Calculated properties

crystal & symmetry & system & functional & remark & result \\
\hline
InGaAlN3 & P3m1 & +1.5% biaxial strain in the (0001) plane & PBEsol & - & CBM effective mass 0.14 m_e \\
SiC & #44 & - & revPBE & - & density of states N(E) averaged over approximately E_F ± 0.2 eV 0.252 states/eV per atom \\
KLaTiNbO6 & #216 & uniaxial [111] strain of -0.8% & PBEsol & - & lattice parameter along the a axis 7.885 Å; crystal density 5.620 g/cm^3; mean nearest-neighbour distance 2.121 Å; distance from oxygen to the closest atom in its first coordination shell 1.955 Å; longest O–X distance (X = first-shell neighbor) 1.986 Å; mean lateral strain ε_lat 0.256 % \\
CsPbBr2I & #47 & - & LDA & doubtful: it includes the strain energy of another functional's geometry & E_f -1.4 eV/atom \\
YOs3AlSi & P63/mmc & - & MACE-MPA-0 (machine-learned potential) & - & second-order elastic constant C44 78.24 GPa \\
TiSnS4 & P-3m1 & - & PBE+D3(BJ) & - & volume 20 A^3/atom \\
ThFe2 & #227 & under an applied pressure of 3 GPa & PBEsol & - & theoretical bandgap energy 0.0 eV \\
ZrPtSe4 & #10 & uniaxial [100] strain of +1.5% & PBE+D3(BJ) & - & longest Zr–X distance (X = first-shell neighbor) 2.687 Å; mean lateral strain ε_lat -0.246 % \\
Ag2InSn & #123 & under biaxial strain of +3% in the (001) plane & PET-MAD-S 1.6 (machine-learned potential) & - & volume 21 A^3/atom \\
GeSnO2 & #99 & - & r2SCAN+rVV10 & - & volume 15 A^3/atom \\
Mn2Te3 & R-3c & +0.8% biaxial strain in the (0001) plane & PBEsol & - & total magnetic moment per atom 0.0 μB per atom \\
CoNi3Si8 & #47 & under biaxial strain of +0.75% in the (001) plane & GFN1-xTB (tight binding) & - & elastic strain energy 0.490 meV atom⁻¹; mean in-plane stress (negative in compression) 0.864 GPa \\
WS2 & - & atomically thin sheet, lattice parameters set to WSe2 values & PW91 & - & E_vac − E_VBM 5.5 eV \\
MoRu2 & #227 & - & WC & - & density of states N(E) averaged over approximately E_F ± 0.2 eV 1.407 states/eV per atom \\
AuAg2CuIn & #160 & - & PET-MAD-S 1.6 (machine-learned potential) & - & min. optical phonon freq. at Γ (imag. as negative) 43.31 cm^-1 \\
TaW4 & #69 & - & PET-OMat-S (machine-learned potential) & without LO-TO splitting & maximum zone-center phonon frequency (no LO-TO splitting) 205 cm^-1 \\
MgGeN2 & #187 & - & PBE+D3(BJ) & - & volume 11 A^3/atom \\
WTi2ReS8 & #187 & (0001) biaxial strain, ε_∥ = +1.6%, ε_⊥ = 0 & PBE+D3(BJ) & doubtful: the cells may be in different spin or electronic states, so their differences needn't come from the stated change & maximum spin magnetic moment on a single atom 0.050 μB; elastic strain energy 5.619 meV atom⁻¹ \\
ScInN2 & #166 & - & PBE & without LO-TO splitting & maximum zone-center phonon frequency (no LO-TO splitting) 593 cm^-1 \\
Ti4HfCN4 & #160 & - & PET-MAD-S 1.6 (machine-learned potential) & - & min. optical phonon freq. at Γ (imag. as negative) 106.2 cm^-1 \\
VF2 & #136 & - & RPBE & - & min. optical phonon freq. at Γ (imag. as negative) 71.71 cm^-1 \\
YNbO4 & #115 & - & LDA & doubtful & mean nearest-neighbour distance 2.067 Å; distance from oxygen to the closest atom in its first coordination shell 1.993 Å \\
Hf5ZrN6 & #10 & - & PET-OMat-S (machine-learned potential) & - & volume 12 A^3/atom \\
CuZn2As2O8 & #2 & under biaxial strain of +1.5% in the (010) plane & PBEsol & - & maximum spin magnetic moment on a single atom 0.595 μB; elastic strain energy 1.979 meV atom⁻¹; mean in-plane stress (negative in compression) 1.898 GPa \\